Simulation summary

ordered Cd0.2Hg0.2Zn0.6Te (Cm, #8), Cm ordered phase, 67% dissimilar pairs; DFT-PBEsol; configurational energy relative to the ordered Cm structure containing 33% unlike pairs: -0.100 meV per atom
ordered HfSe1.25Te0.75 (Cm, #8), Cm ordered phase, 46% dissimilar pairs; RPBE (remark: doubtful: it includes the strain energy of another functional's geometry); configurational energy relative to the ordered Cm structure containing 33% unlike pairs: -7.236 meV per atom
Sn2S3Se (Cm), Cm order with 42% unlike pairs; PBE+D3(BJ); configurational energy relative to the ordered Cm structure containing 33% unlike pairs: 0.250 meV per atom